First-principles data

Formula & Symmetry & System & Theory & Remark & Result \\
\hline
gaseous MgH(iPr) & - & name: hydrido(isopropyl)magnesium & G0W0@ωB97X-D3(BJ)//ωB97X-D3(BJ) & - & E_B of occupied level 1 (numbered from the HOMO, degenerate levels grouped) 8.4 eV \\
β-Ga2O3 & C2/m & In on Ga's site next to a vacancy of Ga, charge -1, spin 1, on the Ga site with 4 O at a mean 1.84 Å and the Ga site with 6 O at a mean 2.00 Å, about Cs symmetry, nucleus: Ga with 6 O at 1.97 to 2.00 Å, part of the defect, 3.78 Å from the atom with the most spin & DD-PBE0 on HSE06 geometries & the isotropic part lacks core polarization & gallium-69 contact hyperfine constant -1.63 MHz; Ga-69 dipolar hyperfine constant A_dip (A∥ = A_iso + 2A_dip) 0.38 MHz \\
ferroelectric orthorhombic hafnium oxide & - & substitutional Zr on the Hf site adjacent to substitutional Ta on the Hf site, charge 0, spin 1/2, about C1 symmetry, nucleus: Hf with 7 O at 2.04 to 2.24 Å, 3.5 Å from the atom with the most spin & r²SCAN on HSE06 geometries & hardly checked against measurements for such a metal; the electron may be partly the host's own; the isotropic part lacks core polarization & isotropic hyperfine coupling constant of ¹⁷⁷Hf 8.49 MHz; ¹⁷⁷Hf anisotropic hyperfine parameter b (A∥ = a + 2b) 0.24 MHz \\
β-Si3N4(0001) covered with NH2 (6.0 nm⁻²) and NH (6.0 nm⁻²) & - & band of the antisymmetric Ru-C stretch of CH bonded to two C and Ru (mixed with the skeletal bend at CH bonded to two C and Ru; one mode per cell) at the reacting site after the step Ru(chd)(CO)3 → Ru(chd)(CO)2* + CO (chd = 1,3-cyclohexadiene), 1.5 nm² supercell & DFT-PBEsol & the product may have lower forms & average length of the stretching bonds 2.190 angstrom \\